First-principles data

Task: estimate the DFT (PBEsol) result for Mg2Cd2Te3S [Cm].
Answer: calculated bandgap energy 1.10 eV

Task: estimate the rVV10 result for RbZnSb [P63/mmc] (on the lattice of KZnSb).
Answer: calculated bandgap energy 0.46 eV